DFT results

LuPd2Si2 (No. 139) by r2SCAN -> lattice constant a 4.073 Å, lattice constant c 9.946 Å
the Cu vacancy on Al-terminated C2/m CuAl(11-1), top atoms shifted to the lowest form found in the cut's own cell, cell with β = 125° by r2SCAN (remark: not checked against measurements; a lower path may exist; another, rearranged cut of this plane is lower; this form of the face wouldn't be stable in equilibrium) -> Vineyard attempt frequency (along [1-10]) 26 THz, magnitude of the saddle's imaginary frequency (along [1-10]) 1.9 THz
Cu(100), with half a layer of Cl in fourfold hollows (c(2×2)), reaction Cl* + H2 → H* + HCl, surface cell area 1.01 nm² by optB88-vdW//r2SCAN+rVV10 (remark: r2SCAN+rVV10 missed its lab check on barriers) -> activation barrier (from the adsorbed state) 1.43 eV, transition-state energy (relative to the separated reactants) 1.36 eV
alpha-Al2O3, pair made of an aluminum vacancy and germanium on the aluminum site (V_Al–Ge_Al), charge 0, spin 1, about C1 symmetry, nucleus: Ge with 6 O at 1.84 to 1.95 Å, part of the defect, 3.81 Å from the atom with the most spin by r2SCAN on HSE06 geometries (remark: the ground state is unsure; the isotropic part lacks core polarization) -> isotropic ⁷³Ge hyperfine coupling a 0.38 MHz, axial ⁷³Ge hyperfine coupling b (A∥ = a + 2b) -0.03 MHz
gaseous In(NMe2)3, name: tris(dimethylamido)indium by binary-encounter-Bethe (BEB) theory on Hartree-Fock orbitals with an ωB97M-V threshold (remark: not checked against measurements) -> total electron-impact ionization cross section at 50 eV 26.0 Å², total electron-impact ionization cross section at 70 eV 27.8 Å², total electron-impact ionization cross section at 100 eV 27.2 Å², total electron-impact ionization cross section at 200 eV 21.9 Å², total electron-impact ionization cross section at 500 eV 13.1 Å², total electron-impact ionization cross section at 1000 eV 7.97 Å²
NH2 adsorbed on Ni/Si-terminated NiSi(111) by optB88-vdW//rev-vdW-DF2 (remark: the same calculation in rev-vdW-DF2 missed its lab check) -> formation energy (against NH3(g) and H2(g)) -1.08 eV
α-quartz SiO2 (No. 154), antimony on the silicon site (Sb_Si), charge 0, spin 1/2, about C1 symmetry, nucleus: O with 2 Si at 1.62 to 1.63 Å, 3.32 Å from the atom with the most spin by PBEsol on HSE06 geometries -> isotropic ¹⁷O hyperfine coupling a -10.5 MHz, axial ¹⁷O hyperfine coupling b (A∥ = a + 2b) -1.50 MHz, quadrupole coupling eQVzz/h of ¹⁷O -5.03 MHz, net spin on the atom (in its Voronoi cell) 0.021 electrons
amorphous InGaZnO4 quenched at 3 K/ps, Ga atom (bonded to 5 O; to 6 O without the defect; 2.06 Å from the defect) at an O vacancy (charge 0; the missing O was bonded to 2 In, 1 Ga and 1 Zn; nearest metals Zn at 1.5 Å, In at 1.9 Å, Ga at 2.1 Å, In at 3.0 Å and Ga at 3.6 Å) by HSE06 on r2SCAN geometries (remark: such values missed their lab check; a learned potential made the glass; includes a lasting rearrangement of the glass; the sign means little, as η is near 1) -> quadrupole coupling C_Q of ⁷¹Ga -17.8 MHz
formation of NbI4 and HI from NbI5 and a free H atom via gas-phase abstraction by PBE0-D3(BJ)//ωB97X-D3(BJ) (remark: the same calculation in ωB97M-V missed its lab check on transition metals' reaction enthalpies) -> reaction enthalpy at 298 K -159.6 kJ/mol
Hf0.5Zr0.5O2 (Pca2₁) doped with Te at 12.5% of the cation sublattice, no applied stress, one quasirandom Hf14Zr14Te4O64 supercell, single-domain homogeneous reversal by way of the T phase (P4_2/nmc) by HSE06 on r2SCAN+rVV10 geometries (remark: the tetragonal structure is distorted) -> calculated band gap (at the transition state) 4.17 eV
β-phase Si3N4 (0001) surface with areal densities of 6.0 NH2/nm² and 6.0 NH/nm², band of the symmetric N-H stretch of NH2 bonded to Si (one mode per cell) at the reacting site before the step N-MoF5* + NH3 → N-MoF4(NH2)* + HF (earlier: MoF6 binds at N-H and loses F as HF; one surface proton had also moved), 1.5 nm² surface cell by PBEsol (remark: not checked against measurements; rough, from few k-points) -> infrared intensity (per cell, summed over both in-plane directions) 140 km/mol
Ga2O3 in the amorphous phase, Ga atom (bonded to 4 O at 1.82 to 1.90 Å), quenched, defect-free, sample ID 3 by r2SCAN (remark: such values missed their lab check; a learned potential made the glass) -> quadrupole coupling C_Q of ⁷¹Ga -16.3 MHz, field-gradient asymmetry η 0.36
2H-MoTe2 (P63/mmc), Si on Te's site by r2SCAN+rVV10 -> Bader charge of the Si atom (defect charge 0) 0.10 e, Bader charge of the Si atom (defect charge -1) -0.07 e
O interstitial in an amorphous In-Ga mixed oxide (In:Ga = 1:5 by moles of metal), Fermi level at the CBM, chemical potential set by ½O2, site forming a peroxide-type O–O dimer in the 0 charge state, with Ga neighbors at 1.91 and 2.04 Å from one atom and 2.08 and 2.21 Å from the other by DD-PBE0 (remark: a learned potential made the glass; not checked against measurements, and a related check on crystals missed; a single hole may be bound too weakly; one site in one model; includes a lasting rearrangement of the glass) -> formation energy (charge -1) -0.69 eV
chromium-doped HfO2 in the polar Pca2_1 phase, Cr on 18.8% of cation sites with compensating V_O on 4.69% of O sites, relaxed lattice parameters and positions (zero stress), one Hf26Cr6O61 SQS, no configurational averaging by r2SCAN+rVV10 -> mean static permittivity (at fixed strain) 21.6, static permittivity along the long axis a (at fixed strain) 19.7, static permittivity along b (at fixed strain) 21.6, static permittivity along the polar axis c (at fixed strain) 23.6
WC (No. 187), molybdenum diffusion by exchange with a vacancy, substituting for W, as a complex with a vacant W site by HSE06 on r2SCAN geometries (remark: not checked against measurements; a hybrid on so coarse a k-mesh is unreliable in a metal; activation energies built on it missed their lab check) -> migration barrier (within the (001) plane) 4.20 eV